Formula  Space group  Method  R(450 nm) [%]  R(550 nm) [%]  R(633 nm) [%]  R(650 nm) [%]
La5Pb3Sb  P63/mcm  DFT-r2SCAN  42  48  47  46
V4SnGeN2  P-6m2  DFT-r2SCAN  45  48  52  55
La4Y3Mg  P4/mmm  DFT-r2SCAN  60  59  60  60
LaSiF  Cmcm  DFT-r2SCAN  30  44  44  43
Sc3Ge7  Cmmm  DFT-r2SCAN  64  63  68  68
Ca6Bi2ON  Fm-3m  DFT-r2SCAN  32  23  16  14
Ta6Mo2Os  C2/m  DFT-r2SCAN  56  55  57  57
Sr2Rh2Sn3  C2/m  DFT-r2SCAN  45  45  45  46
PdAg2  C2/m  DFT-r2SCAN  55  60  61  61
ZrSnSe4  Pmn21  r2SCAN+rVV10  32  31  33  34
Sr2FeSnO6  Fm-3m  r2SCAN+U  12  9  6  8
BaMg3In3  Pmmn  DFT-r2SCAN  71  66  64  64